First-principles data

AlAg2La5 [I4/mcm] / r²SCAN / E_f: -0.23 eV atom⁻¹
InAtBr [Cm] / r²SCAN+rVV10 / E_f: -0.64 eV atom⁻¹
BaCuO2 [P4/mmm] / r²SCAN / E_f: -1.80 eV atom⁻¹
PbAt2 [P63mc] / r²SCAN+rVV10 / E_f: -0.57 eV atom⁻¹